According to HSE, CsAuO₂ in #63 has a theoretical least direct gap of 3.66 eV.